With PBE, we obtain for trigonal Na3ClI2 (space group P-3m1, no. 164) (-1.5% (0001) biaxial strain) a strain energy per atom of 1.691 meV atom⁻¹ and a ⟨σ∥⟩ (tension positive) of -0.495 GPa.
With RPBE, we obtain for monoclinic Cd2Hg2SeTe3 (space group Cm, no. 8) (sheared by +3.38% between the [100] and [010] axes) a strain energy per atom of 1.292 meV atom⁻¹ and a shearing stress of 0.338 GPa.
Calculations on tetragonal Ba2SnTiO6 (space group P4/mmm, no. 123) (+1% axial strain in the [100] direction) with PET-OMat-S (machine-learned potential) yield a strain energy per atom of 0.885 meV atom⁻¹ and an axial stress under uniaxial loading (tensile positive) of 2.018 GPa.
Calculations on rhombohedral CdCl2 (space group R-3m, no. 166) (+0.75% axial strain in the [1-100] direction) with LDA yield a strain energy per atom of 0.205 meV atom⁻¹ and an axial stress under uniaxial loading (tensile positive) of 0.374 GPa.